First-principles data

MACE-MPA-0 (machine-learned potential) predicts that rhombohedral barium titanium oxide has an E − E(Amm2) of -0.92 meV/atom.